DFT results

DFT-LDA run on ordered In₀.₂₅Ga₀.₇₅Sb₀.₇₅As₀.₂₅ [P3m1] finished: volume = 27.8 Å³/atom
PW91 run on hexagonal Ta5Si3 [P63/mcm], +1% biaxial strain in the (0001) plane finished: calculated band gap = 0.00 eV; vs observed: unstrained Ta5Si3 (hexagonal, P63/mcm): band gap = 0 eV (metallic, no gap)
GGA-PBE run on HfZrNi2Sn2 [R3m], +1% uniaxial strain along [0001] finished: volume = 19.3 Å³/atom
SevenNet-0 (machine-learned potential) run on C₃O₈Sn [C2] finished: formation energy = -1.03 eV/atom
r2SCAN+D3(BJ) run on MoSeS [P-3m1], +1.6% biaxial strain in the (0001) plane finished: strain normal to the (0001) plane = -0.629 %
rigid-ion Morse (force field) run on GeO₆Si₂ [C2] (remark: without LO-TO splitting) finished: highest zone-center phonon frequency = 1049 cm-1
GGA-PBEsol run on ordered Sn₀.₂₅Si₀.₇₅O₂ [C2/m], at 9 gigapascals finished: mean electron effective mass = 0.40 m_e
PET-OMat-S (machine-learned potential) run on Pb2GeSi5 [Cm] finished: lowest optical phonon at the zone centre (negative if imaginary) = 39.60 cm⁻¹
GGA-PBEsol run on ordered NbS₁.₅Se₀.₅, two-dimensional (2D) nanosheet, strained +2.4% along both in-plane axes (remark: doubtful) finished: work function = 6.05 eV
GGA-PBEsol run on N₁₁Na₃V₆ [P4bm], at 5 gigapascals finished: mean electron effective mass = 1.29 m_e
SevenNet-l3i5+D3(BJ) (machine-learned potential) run on Al₂O₆SnZn [P3̄m1], -1% isotropic strain within the (0001) plane finished: volume = 11.1 Å³/atom
GGA-PBEsol run on InAlAsP [Pmm2], -3% biaxial strain in the (001) plane finished: longest distance from As to its first shell of neighbours = 2.578 Å, strain normal to the (001) plane = 3.214 %
GGA-PBE run on RbAlSiO4 [P63], +3% uniaxial strain along [11-20] finished: lattice constant c = 8.860 Å, density = 3.035 g/cm³, mean distance to the nearest neighbour = 1.864 Å, shortest distance from O to its first shell of neighbours = 1.635 Å, longest distance from O to its first shell of neighbours = 1.768 Å, mean transverse strain = -0.507 %; vs observed: unstrained RbAlSiO4 (Pna21): density = 3.14 g/cm³
PW91 run on TiGeO4 [Pmmm], +1% uniaxial strain along [100] finished: mean electron effective mass = 0.45 m_e
PET-OMat-S (machine-learned potential) run on Al₃Ge₂ [P4/mbm] finished: volume = 18.2 Å³/atom
GFN1-xTB (tight binding) run on SiGe [R3m], -0.5% biaxial strain in the (0001) plane finished: calculated band gap = 0.25 eV; vs observed: Si0.5Ge0.5 (alloy, amorphous): optical gap = 1.45 eV (film, hydrogenated a-Si,Ge:H, about 50 at.% Ge, glow discharge, Tauc plot)